Formula  Symmetry  System  Theory  Remark  Result
reaction NiCp(NO)* → Ni(cyclo[CCHCHCHCH])(NO)* + H* on Ni-terminated δ-Ni2Si(100) (axes b < a < c) precovered with 4.8 I per nm²  -  A = 1.05 nm²  rev-vdW-DF2  this method missed its lab check on clean surfaces' barriers; it binds differently on the clean surface  difference in gas-referenced transition-state energy between the covered and clean surfaces (covered − clean) 1.78 eV
beta-Ga2O3  C2/m  Al on Ga's site next to a vacancy of O, on the Ga site with 6 O neighbours at a mean 2.00 Å and the O site with 3 Ga neighbours at a mean 1.87 Å, net spin 1 μB at charge +1 and 0 μB at charge 0, in a metastable form at charge +1  HISS  one charge is never the lowest (negative U); the pair isn't bound at some charges  generalised configuration coordinate offset ΔQ between the +1 and 0 charge states 3.52 amu^½ Å; maximum ionic displacement between the +1 and 0 charge states 0.26 angstrom
subsurface interstitial Cl under the Si-terminated NbSi2(10-12) surface  -  1.0 Cl atoms/nm², most stable site up to 2.15 Å deep  BEEF-vdW on rescaled rev-vdW-DF2 geometries  the same calculation in rev-vdW-DF2 missed its lab check on pure metals; a host atom moved far off its site; metastable, as a structure with a displaced host atom lies over 1 eV lower  chlorine incorporation energy for μ_Cl = E(HCl) − ½ E(H2) (gas-phase references, negative if exothermic) 5.64 eV
hydroxylated wurtzite ZnO(0001), with 5.6 bridging OH per nm²  -  surface O atom (bonded to H and Zn, and to Sn of the adsorbate; donating an H bond to O; 0.6 Å above the adsorbate-free surface's top heavy atom) beside the adsorbed product of the step O-SnMe(NMe2)2* + H2O → O-SnMe(NMe2)(OH)* + HNMe2 (earlier: SnMe(NMe2)3 binds at O-H and loses NMe2 as HNMe2), coverage 0.92 per nm²  r²SCAN ΔSCF on r²SCAN+rVV10 geometries  its lab check passed, but had no case like this; the slab has an unscreened polarization field; the product may have lower forms  final-state contribution to the O 1s core-level shift relative to the substrate peak 0.91 eV